Calculated properties

compound	symmetry	case	method	remark	E_vac − EF [eV]
cubic AgAuMg₂	Fm3̄m, no. 225	(110) surface plane, film thickness 9.2 Å	r²SCAN	-	4.10
LaCu2P2	-	(10-11) film, about 12 Å thick (on the ordered crystal's own axes), with Gd for the outermost La	HSE	-	4.54
hexagonal GeNi₃Si₂Ti₃	P6̄2m, no. 189	(101̄0) surface plane, film thickness 10.5 Å	r²SCAN	-	3.60
hexagonal Ge₂Mo₃SiTi₃	P6̄2m, no. 189	(101̄0) surface plane, film thickness 18.1 Å	GGA-PBEsol	-	4.27
orthorhombic Al₅LaNi₂	Immm, no. 71	(010) surface plane, film thickness 7.0 Å	SG4	-	3.82
titanium diselenide (TiSe₂)	-	freestanding sheet	BEEF-vdW	-	5.59
monoclinic BaCuSn	C2/m, no. 12	(010) surface plane, film thickness 8.7 Å	HSE	-	3.27
cubic BiPdTe	P2₁3, no. 198	(001) surface plane, film thickness 13.3 Å	r²SCAN	-	4.50
tetragonal Pb₂SSe	I4₁/amd, no. 141	(110) surface plane, film thickness 10.6 Å	GGA-PBEsol	doubtful	4.37
BaMg3	Fm-3m	(110) surface, 16.5 Å film	HSE	-	2.59
tetragonal Ni₂P₂U	I4/mmm, no. 139	(100) surface plane, film thickness 7.4 Å	LDA	-	4.09
orthorhombic Ga₂HfPd	Pnma, no. 62	(100) surface plane, film thickness 6.5 Å	HSE	doubtful	4.43
GdTe2	P4/nmm	(100) surface, 4.4 Å film	r²SCAN	-	5.48
Rh₅V	-	(010) thin film, about 11 Å thick, with ruthenium in place of the outermost rhodium	TM	-	4.76
hexagonal As₂IrSc₆	P6̄2m, no. 189	(101̄0) surface plane, film thickness 19.0 Å	GGA-PBEsol	-	3.11
Ir₃Rh	-	(111) thin film, about 9 Å thick, with zirconium in place of the outermost rhodium	TM	-	4.69
KPbBi	P63mc	(10-10) surface, 16.1 Å film	r²SCAN	-	3.39
orthorhombic CoMo₅Ta₆	Immm, no. 71	(001) surface plane, film thickness 20.2 Å	WC	-	4.46
monoclinic Co₄Fe₅Ge	C2/m, no. 12	(100) surface plane, film thickness 5.7 Å	r²SCAN	-	4.28
zirconium tritelluride (ZrTe₃)	-	neutral missing tellurium atom (VTe) (next to 4 Zr) in a sheet, 32-atom simulation cell	LDA	doubtful	5.17
tetragonal N₃Zr₄	I4/mmm, no. 139	(100) surface plane, film thickness 9.1 Å	r2SCAN+D3(BJ)	-	2.72
orthorhombic Co₃FeGe	Cmcm, no. 63	(001) surface plane, film thickness 7.9 Å	HSE	doubtful	4.57
Ni₂P₃V₄	-	(010) thin film, ~10 Å slab cut parallel to {10-10} of the hexagonal parent structure, with Nb occupying the outermost V sites	GGA-PBEsol	-	3.87
tetragonal Ir₃Ti₂V	P4/mmm, no. 123	(110) surface plane, film thickness 8.0 Å	BEEF-vdW	-	4.53